compound  system  method  remark  quadrupole coupling C_Q of ¹¹⁵In [MHz]
amorphous InGaZnO4 (cooled at 270 K/ps)  In atom (bonded to 5 O; 3.59 Å from the defect) at an O vacancy holding one H (charge -1; as H on metal; the missing O was bonded to 2 In, 1 Ga and 1 Zn; nearest metals Ga at 1.8 Å, Zn at 1.9 Å, In at 2.3 Å, In at 3.5 Å and In at 3.6 Å)  LAK on r2SCAN geometries  such values missed their lab check, which had only other elements; a learned potential made the glass; metals trap two of the electrons, and in HSE06 such forms are almost never as stable as charge +1; includes a lasting rearrangement of the glass  -137